We ran mBEEF on PbMnZnF6 (space group #149) (remark: doubtful: it includes the strain energy of another functional's geometry) and found that its heat of formation is -2.63 eV/atom.

When Fe6CoMn2Ni3 (space group #99) is calculated with PET-OMat-S (machine-learned potential), the heat of formation is -0.01 eV/atom.